formula & space group & method & magnetization M [μB/atom] \\
\hline
CeRu2Si2 & I4/mmm & r2SCAN+D4 & 0.19 \\